t-phase ZrO2 (P42/nmc) with 6.25% Gd (cation-site basis) and 1.56% compensating O vacancies (O-site basis), in-plane lattice fixed to the polar phase's (111) plane at +3% biaxial strain, most stable orientation of this phase, one Zr30Gd2O63 special quasirandom structure; PBEsol (remark: the same calculation in r2SCAN+rVV10 missed its lab check; the tetragonal cell is distorted, and is tetragonal only on average); total energy minus that of the monoclinic film: 16.9 meV per formula unit
Si-doped tetragonal ZrO2 (P42/nmc) with 6.25% of the cation sites substituted, in-plane lattice fixed to the polar phase's (111) plane at +2% biaxial strain, most stable orientation of this phase, one Zr30Si2O64 special quasirandom structure; PBEsol (remark: the same calculation in r2SCAN+rVV10 missed its lab check; the tetragonal cell is distorted, and is tetragonal only on average); total energy minus that of the monoclinic film: -37.7 meV per formula unit